Computed values

We ran GGA-PBEsol on Zr3Cu4Ge4 (Immm) and found that its net magnetic moment is 0.00 μB per atom.

We ran r²SCAN on CaFe4B4 (P4_2/n) and found that its net magnetic moment is 0.00 μB per atom.

When ZnTiF6 (R-3) is calculated with r²SCAN, the volume is 12.9 Å³ per atom.

We ran r²SCAN on La2TcN3 (Immm) (nonmagnetic calculation) and found that its bulk modulus is 161 GPa.

We ran r²SCAN on double perovskite Sr2LuNbO6 and found that its density is 6.48 g/cm³, its energy above competing phases is -46 meV/atom and its cohesive energy is 6.51 eV/atom.

When the (112) surface of NiSeO4 (Cmcm) is calculated with r²SCAN+U, the ionization potential is 8.04 eV.

We ran r²SCAN on Na2ZrGe2O7 (P-1) and found that its density is 4.06 g/cm³, its energy above competing phases is -3 meV/atom and its cohesive energy is 5.31 eV/atom.

We ran r²SCAN on an Ag2CdSnTe3S(11-1) slab (Cm) and found that its surface energy is 0.32 J/m².

We ran diffusion Monte Carlo on cohesion (with LDA's fixed nodes) on LiH (Fm-3m) and found that its cohesive energy by diffusion Monte Carlo is 2.46 eV per atom. In experiments on LiH (Fm-3m), the cohesive energy is 467.56 kJ/mol (298.15 K, atomisation enthalpy at 298 K).

When a Zn4MnS5(10-11) slab (P3m1) is calculated with r²SCAN (remark: may be polar), the surface energy is 0.63 J/m².

We ran the RPA on the bulk modulus (on r²SCAN's orbitals) on Ni2HfSb (P63/mmc) and found that its bulk modulus by the RPA is 150.7 GPa.

We ran r²SCAN+rVV10 on CrBrCl2 (C2/m) and found that its volume is 23.6 Å³ per atom.